tetragonal ZrTiCu (P4/nmm)
functional: r²SCAN
near-Fermi-level density of states (DOS, window half-width ≈ 0.4 eV): 0.711 states/eV per atom